Task: estimate the PBE0-D3(BJ) result for gaseous MoOI3.
Answer: Mo-I distance (centre to ligand) 2.593 Å, Mo-O distance (centre to ligand) 1.641 Å, intrinsic atomic orbital charge on the central Mo 1.03 e and Bader charge on the central Mo 1.73 e

Task: estimate the ωB97X-D3(BJ) result for gaseous MoI2⁺ (quartet, cation of: molybdenum diiodide).
Answer: Mo-I distance (center to ligand) 2.474 Å and I-Mo-I angle 121 degrees

Q: What does ωB97X-D3(BJ) give for the entrance complex for the MoI3 + SiH3I abstraction channel of the gas-phase MoI4 + SiH3 reaction (spin-3/2 state)?
A: The Mo-I distance (bond that the reaction breaks) is 2.56 Å, the Mo-I Mayer bond order (bond that the reaction breaks) is 1.18, the Si-I distance (bond that the reaction forms) is 3.16 Å and the Si-I Mayer bond order (bond that the reaction forms) is 0.15.

Task: estimate the PBE0-D3(BJ) result for gaseous MoI3.
Answer: Mo-I distance (centre to ligand) 2.579 Å, intrinsic atomic orbital charge on the central Mo 0.70 e and Bader charge on the central Mo 1.13 e

Task: estimate the ωB97X-D3(BJ) result for the exchange reaction MoI4(g) + AlH3(g) → MoHI3(g) + AlH2I(g).
Answer: Mo-I distance (reacting bond in the first reactant) 2.53 Å, Mo-I Mayer bond order (reacting bond in the first reactant) 1.28, Hirshfeld charge on the Mo in the first reactant 0.34 e, Al-H distance (reacting bond in the second reactant) 1.59 Å, Al-H Mayer bond order (reacting bond in the second reactant) 0.95 and Hirshfeld charge on the Al in the second reactant 0.49 e

Q: What does ωB97X-D3(BJ) give for the exit-channel complex of the gas-phase MoI4 + AlH(CH3)2 → MoHI3 + Al(CH3)2I ligand exchange (2S+1 = 3)?
A: The Mo-I distance (bond that the reaction breaks) is 2.76 Å, the Mo-I Mayer bond order (bond that the reaction breaks) is 0.73, the Al-H distance (bond that the reaction breaks) is 4.60 Å, the Al-H Mayer bond order (bond that the reaction breaks) is 0.00, the Mo-H distance (bond that the reaction forms) is 1.66 Å and the Mo-H Mayer bond order (bond that the reaction forms) is 0.95.